| Formula | Symmetry | System | Theory | Remark | Result |
|---|---|---|---|---|---|
| ordered BeCl1.5I0.5 | Cm, No. 8 | neutral iodine-on-chlorine antisite (I_Cl) (site 2 of 3), 36-atom cell, from the pure elements | r2SCAN | doubtful: it includes the strain energy of another functional's geometry | formation enthalpy 1.3 eV |
| HfTiN | C2/m | (001) surface, 14.5 Å film | SevenNet-l3i5 (machine-learned potential) | - | surface energy γ 1.1 J/m2 |
| ScZnIn intermetallic | P31m, No. 157 | silver incorporated on the zinc sublattice (Ag_Zn) (next to 3 In and 6 Sc), 1 in 9 | HSE06 | - | energy of substitution 0.0 eV |
| NbRhAu intermetallic | I4mm, No. 107 | (1 1 0)-oriented surface, 11.9 Å film | LDA | doubtful: it includes the strain energy of another functional's geometry | surface energy γ 2.1 J/m2 |
| YScCu2O4 | P-3m1 | - | r2SCAN | - | computed Eg^dir 2.698 eV |
| Ti8C2N | C2/m, No. 12 | (0 0 1)-oriented surface, 4.5 Å film | r2SCAN | - | N(E) within ~0.2 eV of EF 1.252 states/eV per atom |
| Co5Al3Ga3 | Imm2 | - | OFR2 | - | N(E) within ~0.4 eV of EF 0.474 states/eV per atom |
| V2Ir3Al intermetallic | P4/mmm, No. 123 | - | PBEsol | - | incompressibility 279 GPa |
| Ti2Pt9Pd intermetallic | P4/mmm, No. 123 | silver incorporated on the platinum sublattice (Ag_Pt) (site 2 of 4), 1 in 18 | PBEsol | - | N(E) within ~0.4 eV of EF 0.692 states/eV per atom |
| Ca2AgN | Cmcm | (001) surface, 4.9 Å film | vdW-DF-C09 | doubtful | vacuum work function 2.2 eV |
| ScZr2Al | P4/mmm | Hf substituting for Zr, 1 in 16 | HSE06 | - | N(E) within ~0.4 eV of EF 0.812 states/eV per atom |
| ordered PtSe1.6Te0.4 | P3m1, No. 156 | neutral platinum-on-tellurium antisite (Pt_Te) (site 1 of 2), 45-atom cell, from the pure elements | PET-MAD-S 1.6 (machine-learned potential) | doubtful: it includes the strain energy of another functional's geometry | formation enthalpy 1.5 eV |